* β-Ga2O3 (C2/m), Sb on Ga's site, octahedral Ga site, neutral: r²SCAN separation between the antimony atom and each of its 2 nearest oxygen atoms 2.14 Å, harmonic antimony–oxygen stretch constant for the 2 closest oxygen atoms 5.3 eV/Å², 3rd shortest Sb–O interatomic distance 2.16 Å, Sb–O stretching force constant for the 3rd nearest O atom 4.0 eV/Å², distance between Sb and its 4th closest O neighbour 2.24 Å, Sb–O stretching force constant for the 4th nearest O atom 2.2 eV/Å²
* monoclinic zirconia (No. 14), antimony at the zirconium position, defect charge of +1: r²SCAN distance between Sb and its 6th closest O neighbour 2.09 Å, Sb–O stretching force constant for the 6th nearest O atom 3.1 eV/Å², distance between Sb and its 7th closest O neighbour 2.59 Å, Sb–O stretching force constant for the 7th nearest O atom -3.8 eV/Å²
* cubic MgO (magnesium oxide) (No. 225), antimony at the magnesium position, defect charge of +1: r²SCAN separation between the antimony atom and each of its 6 nearest oxygen atoms 2.22 Å, harmonic antimony–oxygen stretch constant for the 6 closest oxygen atoms 3.6 eV/Å²
* α-alumina, antimony at the aluminum position, defect charge of +2: r²SCAN separation between the antimony atom and each of its 3 nearest oxygen atoms 1.93 Å, harmonic antimony–oxygen stretch constant for the 3 closest oxygen atoms 18.3 eV/Å², antimony–oxygen separation for the 4th to 6th closest neighbouring oxygen atoms 2.00 Å, Sb–O stretching force constant for the 4th to 6th nearest O atoms 11.1 eV/Å²